HSE06 run on orthorhombic CaAg₄P₂ [No. 65], at 2.5 GPa finished: V/N = 18.0 Å³ per atom
PBEsol run on tetragonal Ir₄Ga₃Si [No. 123] finished: softest optical mode frequency at q = 0 (negative if unstable) = 25.13 cm^-1